DFT results

Task: estimate the PBEsol + dilute-defect thermodynamics result for Ru on Al's site in Ru2Al3 (I4/mmm) (the 2a Al site) (remark: not checked against measurements).
Answer: effective formation energy at low temperature (stoichiometric crystal) 1.82 eV

Task: estimate the RPBE + dilute-defect thermodynamics result for a vacancy on the Ti sublattice in Ti5Si3 (No. 193) (the 4d Ti site) (remark: not checked against measurements).
Answer: effective formation energy at low temperature (stoichiometric crystal) 2.51 eV

Q: What does r2SCAN + dilute-defect thermodynamics give for an Al self-interstitial in AlRe2 (No. 139) (remark: not checked against measurements; a host atom left its site as it relaxed)?
A: The effective formation energy at low temperature (stoichiometric crystal) is 7.58 eV.

Q: What does r2SCAN + dilute-defect thermodynamics give for a vacancy on the Al sublattice in Al3Pt2 (No. 164) (the 1a Al site) (remark: not checked against measurements)?
A: The effective formation energy at low temperature (stoichiometric crystal) is 1.76 eV.

Q: What does r2SCAN + dilute-defect thermodynamics give for a vacancy on the Mo sublattice in AlMo3 (No. 223) (remark: not checked against measurements)?
A: The effective formation energy at low temperature (stoichiometric crystal) is 3.34 eV.

Q: What does RPBE + dilute-defect thermodynamics give for a Cu self-interstitial in AlCu (No. 12) (cell with β = 125°) (remark: not checked against measurements)?
A: The effective formation energy at low temperature (stoichiometric crystal) is 0.45 eV.

Q: What does PBEsol + dilute-defect thermodynamics give for a Sc self-interstitial in AlSc (No. 221) (having pushed one Al off its site) (remark: not checked against measurements; may not be converged with the cell's size; may depend on the cell's size; it's magnetic in only some functionals)?
A: The effective formation energy at low temperature (stoichiometric crystal) is 4.20 eV.

Q: What does RPBE + dilute-defect thermodynamics give for a Si antisite on the Zr site in ZrSi2 (No. 63) (remark: not checked against measurements)?
A: The effective formation energy at low temperature (stoichiometric crystal) is 1.62 eV.

Q: What does PBEsol + dilute-defect thermodynamics give for a vacancy on the Rh sublattice in RhSi (No. 198) (remark: not checked against measurements)?
A: The effective formation energy at low temperature (stoichiometric crystal) is 1.29 eV.

Task: estimate the RPBE + dilute-defect thermodynamics result for off-center Si on Nb's site in NbSi2 (No. 180) (remark: not checked against measurements).
Answer: effective formation energy at low temperature (stoichiometric crystal) 3.07 eV

Task: estimate the r2SCAN + dilute-defect thermodynamics result for Zr vacancy in Zr4Al3 (P6/mmm) (the 2d Zr site) (remark: not checked against measurements).
Answer: effective formation energy at low temperature (stoichiometric crystal) 3.74 eV

Task: estimate the r2SCAN + dilute-defect thermodynamics result for an Os self-interstitial in AlOs (No. 221) (remark: not checked against measurements; a host atom left its site as it relaxed; may not be converged with the cell's size).
Answer: effective formation energy at low temperature (stoichiometric crystal) 6.69 eV

Q: What does PBEsol + dilute-defect thermodynamics give for a Si self-interstitial in Pt2Si (No. 139) (remark: not checked against measurements)?
A: The effective formation energy at low temperature (stoichiometric crystal) is 2.78 eV.

Q: What does PBEsol + dilute-defect thermodynamics give for a Ca self-interstitial in CaSi (No. 63) (remark: not checked against measurements)?
A: The effective formation energy at low temperature (stoichiometric crystal) is 3.54 eV.

Task: estimate the RPBE + dilute-defect thermodynamics result for an Al antisite on the Cu site in Al2Cu (No. 140) (remark: not checked against measurements).
Answer: effective formation energy at low temperature (stoichiometric crystal) 0.57 eV

Q: What does PBEsol + dilute-defect thermodynamics give for a vacancy on the Al sublattice in Al2Pt (No. 225) (remark: not checked against measurements)?
A: The effective formation energy at low temperature (stoichiometric crystal) is 2.17 eV.

Task: estimate the r2SCAN + dilute-defect thermodynamics result for a Ca antisite on the Si site in CaSi2 (No. 166) (the 6c Si site whose nearest neighbor is Si at 2.43 Å) (remark: not checked against measurements).
Answer: effective formation energy at low temperature (stoichiometric crystal) 4.25 eV

Task: estimate the RPBE + dilute-defect thermodynamics result for a Nb antisite on the Al site in NbAl3 (No. 139) (the 2b Al site, D022 structure) (remark: not checked against measurements).
Answer: effective formation energy at low temperature (stoichiometric crystal) 1.63 eV

Q: What does r2SCAN + dilute-defect thermodynamics give for an Al self-interstitial in NiAl3 (No. 62) (having pushed one Ni off its site) (remark: not checked against measurements)?
A: The effective formation energy at low temperature (stoichiometric crystal) is 2.10 eV.

Q: What does PBEsol + dilute-defect thermodynamics give for a vacancy on the Al sublattice in VAl3 (No. 139) (the 2b Al site, D022 structure) (remark: not checked against measurements)?
A: The effective formation energy at low temperature (stoichiometric crystal) is 1.72 eV.

Q: What does PBEsol + dilute-defect thermodynamics give for a Si self-interstitial in Mo3Si (No. 223) (remark: not checked against measurements; a host atom left its site as it relaxed)?
A: The effective formation energy at low temperature (stoichiometric crystal) is 6.61 eV.

Q: What does r2SCAN + dilute-defect thermodynamics give for a Cu antisite on the Al site in AlCu3 (No. 59) (with the a axis shorter than b) (remark: not checked against measurements)?
A: The effective formation energy at low temperature (stoichiometric crystal) is 0.37 eV.

Q: What does RPBE + dilute-defect thermodynamics give for a Mo self-interstitial in Mo5Si3 (No. 140) (having pushed one Si off its site) (remark: not checked against measurements)?
A: The effective formation energy at low temperature (stoichiometric crystal) is 5.31 eV.

Task: estimate the PBEsol + dilute-defect thermodynamics result for Rh on Si's site in Rh2Si (Pnma) (remark: not checked against measurements).
Answer: effective formation energy at low temperature (stoichiometric crystal) 1.55 eV

Task: estimate the PBEsol + dilute-defect thermodynamics result for a Zr antisite on the Al site in ZrAl3 (No. 139) (the 4c Al site, D023 structure) (remark: not checked against measurements).
Answer: effective formation energy at low temperature (stoichiometric crystal) 2.71 eV

Task: estimate the PBEsol + dilute-defect thermodynamics result for a vacancy on the Hf sublattice in HfAl3 (No. 139) (D022 structure) (remark: not checked against measurements).
Answer: effective formation energy at low temperature (stoichiometric crystal) 1.88 eV

Q: What does PBEsol + dilute-defect thermodynamics give for a vacancy on the Si sublattice in NiSi2 (No. 225) (remark: not checked against measurements; the real crystal may never be dilute in its defects)?
A: The effective formation energy at low temperature (stoichiometric crystal) is 0.78 eV.

Q: What does r2SCAN + dilute-defect thermodynamics give for a vacancy on the Zr sublattice in AlZr (No. 63) (remark: not checked against measurements)?
A: The effective formation energy at low temperature (stoichiometric crystal) is 3.07 eV.

Task: estimate the r2SCAN + dilute-defect thermodynamics result for a vacancy on the Si sublattice in VSi2 (No. 180) (remark: not checked against measurements).
Answer: effective formation energy at low temperature (stoichiometric crystal) 2.21 eV

Q: What does r2SCAN + dilute-defect thermodynamics give for a Si self-interstitial in HfSi (No. 62) (remark: not checked against measurements)?
A: The effective formation energy at low temperature (stoichiometric crystal) is 4.93 eV.

Q: What does r2SCAN + dilute-defect thermodynamics give for a Sc self-interstitial in ScAl3 (No. 221) (having pushed one Al off its site) (remark: not checked against measurements; may not be converged with the cell's size)?
A: The effective formation energy at low temperature (stoichiometric crystal) is 4.56 eV.

Task: estimate the PBEsol + dilute-defect thermodynamics result for a vacancy on the Al sublattice in AlRu (No. 221) (remark: not checked against measurements; it's magnetic in only some functionals).
Answer: effective formation energy at low temperature (stoichiometric crystal) 3.43 eV